Si-terminated IrSi(011) slab with Cl substituted at one Si site 2.7 Å below the surface, axes b < a < c
functional: r²SCAN+rVV10 on rescaled rev-vdW-DF2 geometries
remark: the same calculation in rev-vdW-DF2 missed its lab check on pure metals; a whole plane shifted sideways, so it may depend on the slab's size
E<sub>f</sub>(Cl_Si) vs. HCl(g) − 0.5 H<sub>2</sub>(g) and solid Si: 5.00 eV

Ru(10-10) with one Ru atom 0.7 Å below the surface replaced by Al
functional: RPBE on rescaled rev-vdW-DF2 geometries
remark: the same calculation in rev-vdW-DF2 missed its lab check on pure metals
ΔE<sub>sub</sub> (Al from Al(s), Ru to Ru(s)): -1.53 eV
segregation energy ΔE<sub>seg</sub> referenced to a like site 4.6 Å beneath the surface (negative values favour this site): -0.87 eV